Computed values

Compound & Space group & Theory & Heat of formation [eV per atom] \\
\hline
Sr5Bi2O2 & Ima2 & HSE06 hybrid DFT & -1.81 \\
ScNi$_{2}$Si$_{3}$ (scandium nickel silicide) & I4/mmm & r2SCAN meta-GGA & -0.68 \\
BaGe2O5 & Cmce & r2SCANh & -2.25 \\
Sr-Zn compound Sr$_{5}$Zn$_{6}$ & Cmmm & r2SCAN meta-GGA & -0.21 \\